DFT results

Compound	Space group	Case	measured	Functional	Remark	Result
monoclinic Ge4SSe2Te	Pm	-	-	rSCAN	-	hole mass (harmonic mean over directions) 0.451 m_e
tetragonal Mn6Mg2CN	P4/mmm	-	-	revPBE	-	density of states within about 0.2 eV of the Fermi level 0.929 states/eV per atom; spin polarisation near the Fermi level -34.24 %; largest spin moment on one atom 2.133 μB
Sc2Sb2SeS3Te2	-	sheet	-	DFT-LDA	doubtful	electron affinity 4.96 eV
monoclinic Fe3CoPd3	Cm	-	-	PET-OMat-S (machine-learned potential)	-	lowest optical phonon at the zone centre (negative if imaginary) 90.27 cm⁻¹
SnSb2Te4	-	2D sheet, both in-plane lattice constants changed by +0.8%	-	DFT (PBE)	-	energy relative to the unstrained cell 0.675 meV/atom; mean in-plane stress, positive in tension 0.764 N/m
rhombohedral NiSnCl6	R3	-	-	rev-vdW-DF2	-	largest spin moment on one atom 1.420 μB
rhombohedral CuSbTe2	R3m	-	-	optB88-vdW	-	density of states within about 0.2 eV of the Fermi level 0.374 states/eV per atom; mean Fermi velocity 3.561 10⁵ m/s
trigonal Sn2CGe	P3m1	-	-	DFT (PBE)	-	density 5.921 g/cm³; mean distance to the nearest neighbour 2.344 Å; lattice constant a 3.941 Å; lattice constant c 6.716 Å; mean distance from the Sn site to its first shell of neighbours 2.323 Å
cubic CsSnBr3	Pm-3m	-	-	CHGNet 0.3.0 (machine-learned potential)	-	bulk modulus 18 GPa
tetragonal CsRbMnHgF6	P42/mmc	-	-	PBE+U	-	largest spin moment on one atom 4.685 μB; energy relative to the F-43m order -0.947 meV/atom
inverse perovskite LiSrH3	Pm-3m	-	-	DFT (PBE)	-	Poisson's ratio (Hill average) 0.095; longitudinal speed of sound in a polycrystal 6.018 km/s; transverse speed of sound in a polycrystal 4.026 km/s; elastic Debye temperature 585.6 K
tetragonal GaBSb2	P-4m2	-	-	PET-OMAD-S+D3(BJ) (machine-learned potential)	-	lowest optical phonon at the zone centre (negative if imaginary) 77.80 cm⁻¹
hexagonal NbIr6Ge6	P6/mmm	-	-	DFT (PBEsol)	-	density of states within about 0.4 eV of the Fermi level 0.419 states/eV per atom
monoclinic WV3Si2Ge2	Pm	applied [010]–[100] shear of +4.5%	-	r2SCAN meta-GGA	-	density of states within about 0.2 eV of the Fermi level 0.570 states/eV per atom; energy relative to the unstrained cell 0.698 meV/atom; shear stress 0.464 GPa
cubic CuPdNiSn	F-43m	-	-	DFT-LDA	-	density of states within about 0.2 eV of the Fermi level 0.498 states/eV per atom; mean Fermi velocity 7.013 10⁵ m/s
beta-K2Hg3Sn2S8	-	-	K2Hg3Sn2S8 (α, orthorhombic, Aea2): density = 4.816 g/cm³ (X-ray density)	DFT (PBEsol)	-	density 4.729 g/cm³; mean distance to the nearest neighbour 2.492 Å; lattice constant a 9.869 Å; lattice constant b 8.506 Å; lattice constant c 9.840 Å; β of the conventional cell 93.50 °